First-principles data

Mn3Si3O10 in #15 by r2SCAN+U => Weiss temperature θ_W 2.9 K
V4WRu5 in #123 by r²SCAN => plasma frequency 4.49 eV, rms band velocity at the Fermi level 3.20 ×10⁵ m/s, λ × ρ_0 9.15 ×10⁻¹⁶ Ω m², minimum plasma frequency 2.89 eV, max. plasma freq. 5.10 eV, product of resistivity and electron mean free path along the most favourable axis 7.21 ×10⁻¹⁶ Ω m²
NiCu4 in #139 by r²SCAN => saturation magnetization 0.011 T, spin polarization P at the Fermi energy -3 %
CaAgAl in #74 by r²SCAN => Ca 3d projected DOS at the Fermi level (states/eV per Ca atom) 0.48, Ag 4d projected DOS at the Fermi level (states/eV per Ag atom) 0.050, Al 3p projected DOS at the Fermi level (states/eV per Al atom) 0.43
Rb2NaHgF6 in #139 by r²SCAN => Curie point temperature 6.2 K, mean-field ordering temperature 10 K, Weiss temperature θ_W 10 K, magnon energy bandwidth 17 meV, spin-wave stiffness coefficient 22 meV Å², exchange stiffness constant A_ex 0.05 pJ/m
Bi3AlSb2O11 in Pc by r²SCAN => mean Bader charge on bismuth atoms 2.00 e, mean Bader charge on aluminum atoms 2.59 e, mean Bader charge on antimony atoms 3.07 e, mean Bader charge on oxygen atoms -1.34 e
MnTe2S6 in #12 by r2SCAN+rVV10 shifted to the HSE06 gap => index of refraction at 589 nm for light polarized 8° from the c-axis 3.30, index of refraction along b at a wavelength of 589 nm 4.01, refractive index at 589 nm for light polarized almost perpendicular to the bc plane 3.92
C36H30As2N2O4Pd in P-1 by HSE => calculated smallest valence-to-conduction band separation at the same k-point 3.95 eV, bandgap calculated with spin–orbit coupling (SOC) 3.83 eV
SrPdGa in #57 by r²SCAN => V/N 22.7 Å³/atom
Tl2AgTaS4 in P21/c by r2SCAN+rVV10 => C44 10.4 GPa, C55 10.9 GPa, C66 11.6 GPa, C15 4.7 GPa, C25 -0.3 GPa, C35 -4.0 GPa
Zr4AgC3 in #194 by r²SCAN => nearest-neighbour Zr–C distance 2.25 Å, nearest-neighbour Zr–Ag distance 3.05 Å
Ag2Cr2SiS6 in C2/m by r2SCAN shifted to the HSE06 gap => calculated excess of the optical onset over the energy gap 0.30 eV, direct absorption onset at α = 10 μm⁻¹ 2.99 eV, absorption coefficient at 589 nm from direct transitions 0.00 per μm, limiting efficiency of a 0.5-micrometre-thick solar cell based on the direct absorption spectrum 7.6 %
Mg6GaSn2 in #71 by r²SCAN => volume-normalised absorption cross-section of a small spherical particle in water over 400–700 nm 4.1 μm²/μm³, volume-normalised absorption cross-section of a small spherical particle in water over 700–1350 nm 7.5 μm²/μm³
Cr3RhTe8 in #166 by r2SCAN+rVV10 => magnetic moment at the Cr site 2.92 μB
C14H28MnN6O4S2 in #2 by r2SCAN+rVV10 => incompressibility 15 GPa
Hf3Bi in #63 by r²SCAN => DOS at the Fermi level (SOC included) 0.84 per eV per atom
Ac2MnO2Se2 in #115 by r2SCAN shifted to the HSE06 gap => refractive index for 589 nm light polarised normal to the c axis 2.44, refractive index along the c axis at 589 nm 2.33
La2AuZnSi2 in #187 by r²SCAN => DOS at the Fermi level (SOC included) 0.78 per eV per atom
Ba5Ga3Al2Sn in #187 by r²SCAN => nearest-neighbour Ga–Ga distance 2.56 Å, nearest-neighbour Ga–Al distance 2.62 Å, nearest-neighbour Ba–Ga distance 3.48 Å, nearest-neighbour Ba–Sn distance 3.56 Å
KBi3O4Cl2 in #63 by r2SCAN+SOC => spin splitting ΔE_VB 0.00 meV, linear spin-splitting coefficient for holes 0.00 eV Å, conduction-band spin splitting 0.00 meV, spin-splitting coefficient α_CB 0.00 eV Å
Ba3MnAs3 in #64 by r2SCAN+rVV10 => saturation magnetization 0.21 T, spin polarization P at the Fermi energy 100 %
CsYMnCl6 in #149 by r2SCAN+U+rVV10 => electron effective mass in the ab plane 4.2 m_0, electron effective mass along c 24 m_0
Sr2Pt4Bi3Sb in P-4m2 by r2SCAN+rVV10 => ΔH_f -0.64 eV per atom
Na4UO2(CO3)3 in P-3c1 by r²SCAN => mean Bader charge on sodium atoms 0.91 e, mean Bader charge on uranium atoms 3.03 e, mean Bader charge on carbon atoms 2.36 e, mean Bader charge on oxygen atoms -1.25 e